At the PBE0@PBE level, HfSnS4 (I-4, No. 82) shows a calculated E_g of 3.32 eV. At the PET-OMAD-S (machine-learned potential) level, SnCdSSe (R3m, No. 160) (remark: without LO-TO splitting) shows a highest phonon wavenumber at q = 0 (without LO–TO splitting) of 196 cm-1.